DFT results

InGaZnO4 in a low-density amorphous state at 5.53 g/cm³, O atom (of a hydroxyl; neighbours Ga at 1.91 Å (which has 4 O), In at 2.08 Å (5 O); H at 0.989 Å; 0.99 Å from the defect) at interstitial H (charge +1; as a hydroxyl; nearest metals Ga at 2.4 Å, Ga at 2.5 Å, In at 2.7 Å, Ga at 2.8 Å and In at 3.5 Å) by LAK ΔSCF on r²SCAN geometries (remark: a learned potential made the glass; without the cell's charged background, about 0.2 eV higher per unit of positive charge) → core-level O 1s binding-energy shift (relative to its element's mean in the defect-free film) 1.78 eV
In-Ga-Zn oxide (amorphous, 4:1:1 metal atomic ratio), O atom (neighbours In at 2.17 Å (which has 6 O), In at 2.20 Å (6 O), In at 2.35 Å (6 O), In at 2.36 Å (5 O); 3.47 Å from the defect) at an O vacancy holding one H (charge -1; as H on metal; the missing O was bonded to 4 In; nearest metals In at 1.8 Å, In at 2.0 Å, In at 2.6 Å, In at 2.8 Å and In at 3.4 Å) by r²SCAN ΔSCF (remark: not checked against measurements; a learned potential made the glass; it may ionize in a larger cell; metals trap two of the electrons, and in HSE06 such forms are almost never as stable as charge +1; without the cell's charged background, about 0.2 eV higher per unit of positive charge) → core-level O 1s binding-energy shift (relative to its element's mean in the defect-free film) -0.37 eV
HfO2 on SiO2 (both amorphous), O atom (bonded to 3 Hf at 2.05 to 2.29 Å; 2.8 Å from the defect's centre; 1.7 Å into the amorphous HfO2 from the interface) at Ti on Hf's site (charge -3; spin moment 1 μB; at the interface) in a stack by HSE06 ΔSCF (remark: atoms' shifts narrowly missed their lab check; one small model of the interface; the mean of any spin-split line; includes a wider rearrangement of the stack; atoms move off their sites) → core-level O 1s binding-energy shift (relative to the same atom without the defect) -2.02 eV
amorphous HfO2 on monolayer WSe2, O atom (bonded to 2 Hf at 1.98 to 2.01 Å with an angle of 104°; 5.5 Å into the amorphous HfO2 from the interface) in a stack by PBEsol ΔSCF on HSE06+D3(BJ) geometries (remark: atoms' shifts narrowly missed their lab check; one small model of the interface) → core-level O 1s binding-energy shift (relative to the mean line inside the amorphous HfO2) -0.55 eV, initial-state part of the O 1s shift (relative to the mean line inside the amorphous HfO2) -0.46 eV, final-state (screening) part of the O 1s shift (relative to the mean line inside the amorphous HfO2) -0.09 eV
OH-terminated α-cristobalite SiO2(101) bearing 4.9 single Si–OH groups per square nanometer, O atom (in C3H10NOSi; bonded to H and Si; accepting an H bond from O, donating an H bond to O) of the adsorbed product of the step O-SiMe2(NMe2)* + H2O → O-SiMe(NMe2)(OH)* + CH4 (earlier: SiMe2(NMe2)2 binds at O-H and loses NMe2 as HNMe2), coverage 0.61 per nm² by r²SCAN ΔSCF on r²SCAN+rVV10 geometries (remark: not checked against measurements; the product may have lower forms) → core-level O 1s binding-energy shift (relative to O bonded to 2 H in gaseous H2O) -1.72 eV, initial-state part of the O 1s shift (relative to O bonded to 2 H in gaseous H2O) 0.51 eV, final-state (screening) part of the O 1s shift (relative to O bonded to 2 H in gaseous H2O) -2.23 eV
Si4O5N2 on (001) silicon, O atom (bonded to 2 Si at 1.63 Å with an angle of 154°; 4.5 Å into the amorphous Si4O5N2 from the interface) in a stack by HSE06 ΔSCF (remark: atoms' shifts narrowly missed their lab check; one small model of the interface) → core-level O 1s binding-energy shift (relative to the mean line inside the amorphous Si4O5N2) 0.14 eV
SiO2 on Si(001), O atom (bonded to 1 B at 1.37 Å and 1 Si at 1.61 Å with an angle of 129°; bonded to the added B; 4.2 Å into the amorphous SiO2 from the interface) at a Si dangling bond (backed by three O) with B in place of the Si (charge 0; 3.3 Å into the amorphous SiO2 from the interface) in a stack by r²SCAN ΔSCF on HSE06 geometries (remark: atoms' shifts narrowly missed their lab check; one small model of the interface) → core-level O 1s binding-energy shift (relative to the mean line inside the amorphous SiO2 without the defect) -0.05 eV
monoclinic HfO2(010) between TiN(001) electrodes with 7.5 more O per nm², O atom (bonded to 1 Ti at 1.96 Å and 2 Hf at 2.14 to 2.17 Å; 2.8 Å from the defect's centre; 1.9 Å into the monoclinic HfO2(010) from the electrode's outer plane) at an N vacancy (in the electrode's outer plane) in a stack by r²SCAN ΔSCF (remark: atoms' shifts narrowly missed their lab check; one small model of the interface; includes a wider rearrangement of the stack; atoms move off their sites; the shift's zero is unsure by a few tenths of an eV) → core-level O 1s binding-energy shift (relative to the mean line 3 to 5.5 Å from the metal in the monoclinic HfO2(010) without the defect) -0.03 eV
amorphous Ga2O3, O atom (neighbours Ga at 1.84 Å (which has 4 O), Ga at 1.90 Å (4 O), Ga at 2.01 Å (5 O); 3.74 Å from the defect) at interstitial H (charge -1; as H on metal; nearest metals Ga at 1.5 Å, Ga at 1.9 Å, Ga at 2.9 Å, Ga at 3.2 Å and Ga at 3.3 Å) by LAK ΔSCF on r²SCAN geometries (remark: not checked against measurements; a learned potential made the glass; usually not the lowest form at this charge; without the cell's charged background, about 0.2 eV higher per unit of positive charge) → core-level O 1s binding-energy shift (relative to its element's mean in the defect-free film) -0.01 eV
ZrO2 on Al2O3 (both amorphous), O atom (bonded to 4 Al at 1.85 to 1.91 Å; 4.5 Å from the defect's centre; 3.5 Å into the amorphous Al2O3 from the interface) at an O vacancy (charge +2; 5.2 Å into the amorphous Al2O3 from the interface) in a stack by r²SCAN ΔSCF on HSE06 geometries (remark: atoms' shifts narrowly missed their lab check; one small model of the interface; includes a wider rearrangement of the stack) → core-level O 1s binding-energy shift (relative to the same atom without the defect) 1.92 eV
HfSiO4 on Si(001), O atom (bonded to 2 Si at 1.64 Å with an angle of 142°; 4.1 Å from the defect's centre; 0.1 Å into the Si from the interface) at a Si dangling bond (backed by three Si) (charge +1; 1.0 Å into the Si from the interface) in a stack by PBEsol ΔSCF on HSE06 geometries (remark: atoms' shifts narrowly missed their lab check; one small model of the interface) → core-level O 1s binding-energy shift (relative to the same atom without the defect) 0.19 eV, initial-state part of the O 1s shift (relative to the same atom without the defect) 0.33 eV, final-state (screening) part of the O 1s shift (relative to the same atom without the defect) -0.14 eV
HfO2 on (001) silicon, O atom (bonded to 2 Si at 1.66 to 1.67 Å with an angle of 141°; 0.1 Å into the amorphous HfO2 from the interface) in a stack by r²SCAN ΔSCF on HSE06 geometries (remark: atoms' shifts narrowly missed their lab check; one small model of the interface) → core-level O 1s binding-energy shift (relative to the mean line inside the amorphous HfO2) 1.05 eV
SiO2 on Si0.75Ge0.25(001) biaxially strained to the Si lattice constant, O atom (bonded to 2 Si at 1.62 Å with an angle of 148°; 2.4 Å from the defect's centre; 5.5 Å into the amorphous SiO2 from the interface) at an O vacancy (charge 0; 4.5 Å into the amorphous SiO2 from the interface) in a stack by r²SCAN ΔSCF on HSE06 geometries (remark: atoms' shifts narrowly missed their lab check; one small model of the interface; the alloy is an ordered stand-in) → core-level O 1s binding-energy shift (relative to the same atom without the defect) -0.11 eV
amorphous HfO2 surface at a coverage of 6.7 OH per nm², O atom (bonded to Mo; accepting an H bond from O) of intact adsorbed MoO2Cl2, coverage 0.84 per nm² by HSE06 ΔSCF on r²SCAN+rVV10 geometries (remark: not checked against measurements; one small patch, and a learned potential made the glass; less sure, as electrons probably drifted into a level that the hole pulls down) → core-level O 1s binding-energy shift (relative to O bonded to Mo in gaseous MoO2Cl2) -2.64 eV
Al2O3 on indium-terminated (001) InAs, O atom (bonded to 2 Al at 1.73 to 1.77 Å and 1 In at 2.35 Å; 1.3 Å into the amorphous Al2O3 from the interface) in a stack by HSE06 ΔSCF (remark: atoms' shifts narrowly missed their lab check; one small model of the interface) → core-level O 1s binding-energy shift (relative to the mean line inside the amorphous Al2O3) -0.25 eV
SiO2 on (1-100) 4H-SiC, O atom (bonded to 2 Si at 1.69 to 1.70 Å with an angle of 151°; 5.3 Å into the amorphous SiO2 from the interface) in a stack by r²SCAN ΔSCF on HSE06 geometries (remark: atoms' shifts narrowly missed their lab check; one small model of the interface) → core-level O 1s binding-energy shift (relative to the mean line inside the amorphous SiO2) 0.35 eV